First-principles data

Crystal & Case & Functional & Remark & Result \\
\hline
silicon (100) surface in the 2×1 reconstruction with one fluorine atom bonded to each dimer atom & Cl atom (bonded to Ta; Cl-Ta 2.23 Å) of intact adsorbed TaCl5, coverage = 0.85/nm2 & r2SCAN ΔSCF on r2SCAN+rVV10 geometries & not checked against measurements; less sure, as electrons probably drifted into a level that the hole pulls down & EB(Cl 2p3/2) minus mean EB of the 5 Cl bonded to Ta in gaseous TaCl5 -0.26 eV; ΔBE_final(Cl 2p3/2) vs. Cl bonded to Ta in gas-phase TaCl5, averaged over 5 atoms of this kind -1.29 eV \\
fluorinated anatase TiO2(101) slab with F densities of 5.2 nm⁻² (terminal) and 5.2 nm⁻² (bridging) & Cl atom (in Cl2MoO2; bonded to Mo; one of 2 alike) of reacted MoO2Cl2 (turned into Cl2FMoO2 (with F from the slab, on F and Ti)), coverage = 0.86/nm2 & PBEsol ΔSCF on r2SCAN+rVV10 geometries & not checked against measurements; other products may be lower & Cl 2p3/2 binding energy shift relative to Cl bonded to Mo in gas-phase MoO2Cl2 -1.19 eV \\
adsorbate-free W(110) & Cl atom (bonded to 3 W of the surface; one of 3 alike) of reacted WOCl4 (split into ClOW (on W) and 3 × Cl (on W)), coverage = 0.88/nm2 & r2SCAN ΔSCF on r2SCAN+rVV10 geometries & not checked against measurements; other products may be lower & Cl 2p3/2 BE shift (after adding the work function of the surface without adsorbates, reference: Cl attached to W in WOCl4 vapor) -1.56 eV; Cl 2p3/2 BE shift, initial-state part (adsorbate-free surface WF added, reference: Cl bonded to W in gas-phase WOCl4) 1.03 eV; electronic relaxation part of the work-function-corrected chlorine 2p3/2 XPS shift vs. Cl attached to W in WOCl4 vapour (Φ of the adsorbate-free surface added) -2.59 eV \\
α-cristobalite SiO2(101) slab carrying 4.9 OCH3 per nm² of surface & Cl atom (in AlCl2; bonded to Al; one of 2 alike) of reacted AlCl3 (split into AlCl2 (on O) and CH3Cl (with CH3 from the slab, with no bond to the surface)), coverage = 0.61/nm2 & PBEsol ΔSCF on r2SCAN+rVV10 geometries & not checked against measurements; other products may be lower & Cl 2p3/2 binding energy shift relative to Cl bonded to Al in gas-phase AlCl3 -2.79 eV \\
adsorbate-free Al(111) & Cl atom (bonded to Al of the surface; one of 2 alike) of reacted Cl2 (split into 2 × Cl (on Al)), coverage = 0.91/nm2 & RPBE ΔSCF on r2SCAN+rVV10 geometries & not checked against measurements; other products may be lower & Cl 2p3/2 XPS BE shift (ref. Cl bonded to Cl in Cl2 gas, adsorbate-free surface WF added) -5.78 eV \\
hydroxylated wurtzite ZnO(10-10) bearing terminal OH, bridging OH and H2O at 3.0, 3.0 and 3.0 per nm² respectively & Cl atom (in AlCl2; bonded to Al; one of 2 alike) of the adsorbed product of the step O-H* + AlCl3 → O-AlCl2* + HCl, coverage = 0.75/nm2 & PBEsol ΔSCF on r2SCAN+rVV10 geometries & not checked against measurements; the product may have lower forms & Cl 2p3/2 binding energy shift relative to Cl bonded to Al in gas-phase AlCl3 -2.86 eV \\
hydroxylated monoclinic ZrO2(-111), with 4.5 bridging OH per nm² & Cl atom (bonded to Zr of the surface; accepting an H bond from O) of reacted HfCp2Cl2 (split into C10H10ClHf (on O) and Cl (on Zr)), coverage 0.75 per nm² & HSE06 ΔSCF on r2SCAN+rVV10 geometries & not checked against measurements; other products may be lower & core-level Cl 2p3/2 binding-energy shift (relative to Cl bonded to Hf in gaseous HfCp2Cl2) -1.59 eV \\
bare monoclinic HfO2(001) & Cl atom (in AlCl2; bonded to Al) of reacted AlCl3 (split into AlCl2 (on Hf and O) and Cl (on Hf)), coverage 0.95 per nm² & r2SCAN ΔSCF on r2SCAN+rVV10 geometries & not checked against measurements; the surface is metastable, as it has a lower form; other products may be lower & Cl 2p3/2 binding energy shift relative to Cl bonded to Al in gas-phase AlCl3 -2.43 eV; initial-state contribution to the chlorine 2p3/2 chemical shift from chlorine bonded to aluminum in AlCl3 vapour -1.46 eV; final-state term of ΔBE(Cl 2p3/2) vs. gas-phase AlCl3 (reference Cl bonded to Al) -0.97 eV \\